Calculations on AlAs2Ga2InN2 (Cm) with DFT (PBEsol) yield a calculated band gap of 0.0 eV.

With HSE12s, we obtain for CaLi2OTe (P4/mmm) a calculated smallest direct gap of 3.080 eV.